First-principles data

With PBEsol, we obtain for Gd_Y (next to 3 Si and 3 Te) in P1 Si3 Te4 Y8 in No. 166 (1 in 16) an a-axis length of 8.296 Å, a length of lattice vector c of 20.93 Å, an average distance from the dopant site to its 6 nearest neighbors of 2.975 Å and a per-atom volume change ΔV/V0 of 0.155 %.

With PBEsol, we obtain for Bi2 O8 Ru1 Ti1 in No. 38 (remark: doubtful: the cell and its end members may not have kept one structure) a mixing enthalpy with respect to Cmcm RuBiO4 and Cmcm TiBiO4 of -44.13 meV/atom.